Computed values

With DFT-r2SCAN, we obtain for an In vacancy near the In-terminated InP(001)/Al₂O₃ interface (InP side of interface 1 (upper cation-terminated (001) face, against Al₂O₃), 3.5 Å deep, coordinated by 4 P) (remark: one site in one model; one charge is only metastable; includes a wider rearrangement of the stack; the same calculation in HSE06 missed its lab check) a (-1/-2) charge transition level above the VBM of InP of 1.44 eV.